| Compound | Case | Functional | Remark | Result |
|---|---|---|---|---|
| gaseous Sb(SMe)3 | name: tris(methanethiolato)antimony | PBE0-D3(BJ)//ωB97X-D3(BJ) | not checked against measurements | IE_v 8.17 eV; AIE 7.78 eV; adiabatic electron affinity Eea 0.79 eV; E(neutral) − E(anion) at the anion's equilibrium geometry 1.99 eV |
| gaseous W(CO)5(thf) | name: pentacarbonyl(tetrahydrofuran)tungsten | ωB97M-V//ωB97X-D3(BJ) | not checked against measurements; far from the other functionals | IE_v 7.14 eV; AIE 6.87 eV |
| gaseous Co(CO)2(NO)(py) | name: dicarbonyl(nitrosyl)(pyridine)cobalt | B2GP-PLYP-D3(BJ)//ωB97X-D3(BJ) | not checked against measurements; an electronic state is unsure | IE_v 7.66 eV |
| gaseous ScCp2H | name: bis(cyclopentadienyl)hydridoscandium | PBE0-D3(BJ)//ωB97X-D3(BJ) | not checked against measurements | IE_v 8.32 eV; adiabatic ionization potential with rearrangement of the cation 6.76 eV; adiabatic electron affinity Eea 0.31 eV; E(neutral) − E(anion) at the anion's equilibrium geometry 0.36 eV |
| gaseous BMe2Ph | name: dimethyl(phenyl)borane | ωB97M-V//ωB97X-D3(BJ) | not checked against measurements | IE_v 9.14 eV; AIE 8.72 eV |
| gaseous LaCl2(OtBu) | name: (tert-butoxo)dichlorolanthanum | PBE0-D3(BJ)//ωB97X-D3(BJ) | not checked against measurements | IE_v 9.49 eV; AIE 8.86 eV; EA (vertical) 1.00 eV; adiabatic electron affinity Eea 1.05 eV; E(neutral) − E(anion) at the anion's equilibrium geometry 1.21 eV |
| gaseous WOF4(AsH3) | name: (arsine)tetrafluorooxotungsten | CCSD(T)//ωB97X-D3(BJ) | not checked against measurements | IE_v 11.26 eV; AIE 9.70 eV; EA (vertical) 1.46 eV; adiabatic electron affinity Eea 2.14 eV; E(neutral) − E(anion) at the anion's equilibrium geometry 2.69 eV |
| gaseous NiCl2(NHMe2) | name: dichloro(dimethylamine)nickel | r²SCAN-D4//ωB97X-D3(BJ) | not checked against measurements; this method's vertical and adiabatic electronic energies are in an impossible order, so at least one is poor | IE_v 9.00 eV |
| gaseous LaCl2(OEt) | name: dichloro(ethoxo)lanthanum | ωB97M-V//ωB97X-D3(BJ) | not checked against measurements | IE_v 10.07 eV; AIE 9.19 eV; EA (vertical) 0.82 eV; adiabatic electron affinity Eea 0.92 eV; E(neutral) − E(anion) at the anion's equilibrium geometry 1.06 eV |
| gaseous La(iPr-fmd)3 | name: tris(N,N'-diisopropylformamidinato)lanthanum | PBE0-D3(BJ)//ωB97X-D3(BJ) | not checked against measurements | IE_v 6.79 eV; AIE 6.61 eV |
| gaseous Te(NH2)(NEt2) | name: amido(diethylamido)tellurium | B2GP-PLYP-D3(BJ)//ωB97X-D3(BJ) | not checked against measurements | IE_v 7.85 eV; adiabatic electron affinity Eea 0.35 eV; E(neutral) − E(anion) at the anion's equilibrium geometry 1.56 eV |
| gaseous Nb(CF3)Cl4 | name: tetrachloro(trifluoromethyl)niobium | r²SCAN-D4//ωB97X-D3(BJ) | not checked against measurements | IE_v 10.38 eV; AIE 8.86 eV; EA (vertical) 2.45 eV; adiabatic electron affinity Eea 3.01 eV; E(neutral) − E(anion) at the anion's equilibrium geometry 3.40 eV |
| gaseous PtCp2 | name: bis(cyclopentadienyl)platinum | PBE0-D3(BJ)//ωB97X-D3(BJ) | not checked against measurements | IE_v 6.65 eV; EA (vertical) 0.18 eV; adiabatic electron affinity (rearranged anion) 1.16 eV; vertical electron detachment energy of the rearranged anion 1.80 eV |
| gaseous Ti(CH2Ph)Cl3 | name: (benzyl)trichlorotitanium | ωB97M-V//ωB97X-D3(BJ) | not checked against measurements | IE_v 8.57 eV; AIE 8.20 eV; EA (vertical) 2.06 eV; adiabatic electron affinity Eea 2.60 eV; E(neutral) − E(anion) at the anion's equilibrium geometry 2.96 eV |
| gaseous BCl2(hmds) | name: (bis(trimethylsilyl)amino)dichloroborane | r²SCAN-D4//ωB97X-D3(BJ) | this method's mean absolute error is over its lab check's limit | IE_v 8.75 eV |
| gaseous Co(iPr-amd)2 | name: bis(N,N'-diisopropylacetamidinato)cobalt | B2GP-PLYP-D3(BJ)//ωB97X-D3(BJ) | not checked against measurements; not a one-electron transition, so may not be a spectrum's first strong band | IE_v 6.95 eV |
| gaseous MgH(NEt2) | name: (diethylamido)hydridomagnesium | PBE0-D3(BJ)//ωB97X-D3(BJ) | not checked against measurements | IE_v 7.23 eV; AIE 6.98 eV |
| gaseous Si(GeH3)(NMe2)3 | name: tris(dimethylamino)(germyl)silane | PBE0-D3(BJ)//ωB97X-D3(BJ) | not checked against measurements | IE_v 7.38 eV; AIE 7.18 eV |
| gaseous Sc(OAc)3 | name: tris(acetato)scandium | B2GP-PLYP-D3(BJ)//ωB97X-D3(BJ) | not checked against measurements; an electronic state is unsure | IE_v 11.18 eV |
| gaseous S(OH)(OtBu) | name: (tert-butoxo)(hydroxo)sulfur | PBE0-D3(BJ)//ωB97X-D3(BJ) | not checked against measurements | IE_v 8.45 eV; AIE 7.82 eV; adiabatic electron affinity (rearranged anion) 1.30 eV; vertical electron detachment energy of the rearranged anion 2.14 eV |
| gaseous GeH3(hmds) | name: (bis(trimethylsilyl)amino)germane | ωB97M-V//ωB97X-D3(BJ) | not checked against measurements | IE_v 8.61 eV; AIE 8.06 eV |
| gaseous SbMe2(NHtBu) | name: (tert-butylamido)dimethylantimony | ωB97M-V//ωB97X-D3(BJ) | not checked against measurements | IE_v 8.19 eV; AIE 7.42 eV |
| gaseous Fe(OAc)3 | name: tris(acetato)iron | PBE0-D3(BJ)//ωB97X-D3(BJ) | not checked against measurements | IE_v 9.62 eV; AIE 9.12 eV; EA (vertical) 1.75 eV; adiabatic electron affinity Eea 2.41 eV; E(neutral) − E(anion) at the anion's equilibrium geometry 3.12 eV |
| gaseous Y(NH2)(OEt)2 | name: amidodiethoxoyttrium | r²SCAN-D4//ωB97X-D3(BJ) | not checked against measurements | IE_v 8.02 eV; AIE 7.70 eV; EA (vertical) 0.29 eV; adiabatic electron affinity Eea 0.50 eV; E(neutral) − E(anion) at the anion's equilibrium geometry 0.63 eV |